Rb3Cs (Fm-3m), (110)-oriented surface, 8.0-Å-thick slab by revPBE (remark: doubtful: it includes the strain energy of another functional's geometry) -> surface formation energy 0.06 J/m^2
PbHfO3 (lead hafnate) (P4mm) by GGA-PBEsol -> cell length a 4.097 angstrom, c-axis lattice parameter 4.172 angstrom, crystal density 10.28 g/cm3, ⟨d_NN⟩ 2.134 angstrom, average bond length from Hf to its 6 closest atoms 2.071 angstrom
SnGeSi4N8 (Pm), substitutional S impurity at the N site (SN) (site 4 of 8), x_S = 12.5% by r²SCAN -> calculated largest E_g near the Fermi energy 1.007 eV, calculated energy gap between occupied and unoccupied states 0.000 eV
SnGe2SeTe2 (Cm), (010)-oriented surface, 8.3-Å-thick slab by r²SCAN (remark: doubtful: it includes the strain energy of another functional's geometry) -> surface formation energy 0.19 J/m^2
Sn2Si4C3Ge3 (P3m1), neutral Sn vacancy (VSn) (4-fold site), supercell of 36 atoms by GGA-PBEsol -> mean outward relaxation of the nearest neighbours around the defect 0.244 angstrom, maximum displacement of a host atom from its unrelaxed position 0.294 angstrom
TaSiC2 (P3m1), substitutional Bi impurity at the Si site (BiSi), 1 of 9 replaced by GGA-PBEsol -> DOS within ~0.4 eV of E_F 0.343 states/eV per atom
WSeTe (R3m), atomically thin sheet, 1-layer-thick film by LDA (remark: doubtful) -> E_vac − E_VBM 5.57 eV
RuZrBa2O6 (C2/m) by GGA-PBE -> DOS within ~0.4 eV of E_F 0.204 states/eV per atom, spin polarization ratio near the Fermi energy -35.89 %, maximum site-projected spin moment 1.380 Bohr magnetons
GeSb2S2Te2 (R3m), neutral Sb vacancy (VSb) (site 1 of 2), supercell of 28 atoms by PBE+rVV10L -> calculated largest E_g near the Fermi energy 0.512 eV, calculated energy gap between occupied and unoccupied states 0.000 eV
Zr2Hf3N5 (R-3m), neutral H interstitial defect (H(i)), supercell size: 30 atoms, reference: pure elements by r²SCAN -> energy of formation 1.22 eV
BiBa4As (Cmcm) by rev-vdW-DF2 -> volume per atom 42.8 Å³ per atom
SbVC2 (R3m), atomically thin sheet, 2-layer stack by PBE+D3(BJ) (remark: doubtful) -> electron affinity χ 5.43 eV